Calculated properties

G0W0@ωB97X-D3(BJ)//ωB97X-D3(BJ) run on gaseous HfCl(NH2), name: amidochlorohafnium (remark: not checked against measurements; the spin-orbit correction may lower a closed shell slightly too much) finished: binding energy of occupied level 1 (counted from the highest, with levels of like energy grouped) = 7.1 eV, binding energy of occupied level 2 (counted from the highest, with levels of like energy grouped) = 10.5 eV, binding energy of occupied level 3 (counted from the highest, with levels of like energy grouped) = 11.8 eV, binding energy of occupied level 4 (counted from the highest, with levels of like energy grouped) = 12.5 eV, binding energy of occupied level 5 (counted from the highest, with levels of like energy grouped) = 14.1 eV, binding energy of occupied level 6 (counted from the highest, with levels of like energy grouped) = 16.8 eV
r2SCAN+rVV10 run on bare Re(0001) surface, reaction SiH2Cl2 → SiH2Cl* + Cl* (dissociative adsorption), 1.05 nm² supercell (remark: this method missed its lab check on barriers; a lower path may exist) finished: activation barrier (from the adsorbed state) = 0.37 eV, transition-state energy (relative to the separated reactants) = -2.64 eV, reverse barrier = 0.94 eV
r2SCAN run on a-GaZnO (Ga:Zn = 1:2), O atom (bonded to 1 Ga and 2 Zn; 3.18 Å from the defect) at an O vacancy with one H 2.1 Å away (charge +1; as H on metal; the missing O was bonded to 3 Ga; the metals nearest to the vacant site are Ga at 1.9 Å, Ga at 2.2 Å, Ga at 2.4 Å, Zn at 2.6 Å and Zn at 2.7 Å) (remark: not checked against measurements; a learned potential made the glass; without the cell's charged background, about 0.2 eV higher per unit of positive charge; with the core hole its sign may differ) finished: initial-state O 1s binding-energy shift (relative to its element's mean in the defect-free film) = -0.34 eV, initial-state O 1s binding-energy shift (relative to the same atom without the defect) = 0.25 eV
PBEsol run on perovskite-structured KTaO3, (110) film, -2% biaxial epitaxial strain, Amm2, apc ≤ bpc (remark: not checked against measurements; functionals disagree on whether it's polar) finished: mean polar displacement of Ta along a = 0.016 Å, mean polar displacement of Ta along b = 0.015 Å, mean polar displacement of Ta along c = 0.000 Å